r2SCAN+D4 gives CuGaSe2 (I-42m) an energy of formation of -0.43 eV per atom. In the lab, CuGaSe2 (I-42d) shows a formation enthalpy of -316.6 kJ/mol.
MACE-MPA-0 (machine-learned potential) predicts that MgBeGe₂P₄ (I4̄) has an energy of formation of -0.25 eV per atom.
HSE06 predicts that SrAuZn2Sn (I4mm) (remark: doubtful: it includes the strain energy of another functional's geometry) has an energy of formation of -0.45 eV per atom.
r2SCAN+SOC gives ordered In₀.₅Ga₀.₅P₀.₅Sb₀.₅ (R3m) (remark: doubtful: it includes the strain energy of another functional's geometry) an energy of formation of -0.23 eV per atom.
r2SCAN+SOC gives In₇P₂As₃Sb₂ (R3m) (remark: doubtful: it includes the strain energy of another functional's geometry) an energy of formation of -0.31 eV per atom.
PET-OMat-S (machine-learned potential) gives Mn2GaC (C2/m) an energy of formation of -0.17 eV per atom.
r2SCAN gives ordered W₀.₅Mo₁.₅Nb (P4/mmm) an energy of formation of -0.11 eV per atom.
HSE06 predicts that CaTiCu₂Ge (I4̄m2) has an energy of formation of -0.21 eV per atom.
optB88-vdW gives In₂Ga₃BN₆ (Pmm2) an energy of formation of -0.27 eV per atom.
SevenNet-0 (machine-learned potential) predicts that Ca₂Zr₃O₈ (C2/m) has an energy of formation of -3.27 eV per atom.
HSE06 gives Ba₃Hf₂TiO₉ (P3̄m1) an energy of formation of -3.38 eV per atom.
HSE06 gives NbPtIn (F4̄3m) (remark: doubtful: it includes the strain energy of another functional's geometry) an energy of formation of -0.58 eV per atom.
PET-OMat-S (machine-learned potential) gives CrFe4Ni (F-43m) an energy of formation of 0.12 eV per atom.
r2SCAN predicts that WVZrSnS₈ (P1̄) has an energy of formation of -0.92 eV per atom.
PET-OMAD-S (machine-learned potential) gives GeP2 (Pa-3) an energy of formation of 0.02 eV per atom.
rMS-RPBEl predicts that BaCuZnGa2 (I-4m2) has an energy of formation of -0.28 eV per atom.
PBEsol gives Pb₂Sn₂ZnTe₅ (P3m1) an energy of formation of -0.31 eV per atom.
PBEsol gives Rb₂PdF₂I₂ (Pmm2) an energy of formation of -1.60 eV per atom.
LDA predicts that Mg₃Sc₂Ru (P4/mmm) has an energy of formation of -0.27 eV per atom.
SevenNet-0 (machine-learned potential) gives ordered Al₀.₅In₁.₅O₃ (R3) an energy of formation of -1.91 eV per atom.
PBEsol gives HfW2TiO8 (Imm2) an energy of formation of -2.55 eV per atom.
r2SCAN predicts that BeCd₂ZnS₄ (R3m) has an energy of formation of -0.87 eV per atom.
LDA gives MgPd₂Ag (Fm3̄m) an energy of formation of -0.45 eV per atom.
rVV10 gives LaGaAl (P6₃/mmc) an energy of formation of -0.58 eV per atom.